DFT results

Formula; System; Theory; Remark; Segregation energy relative to a substitutional site in bulk NiSi2 (negative = favorable segregation) [eV]
Al substituting for Si at the Σ11 (113)[1-10] symmetric tilt grain boundary in fluorite NiSi2; substituting on the most open Si site, one solute atom per 0.72 nm²; r2SCAN meta-GGA; not checked against measurements; 0.66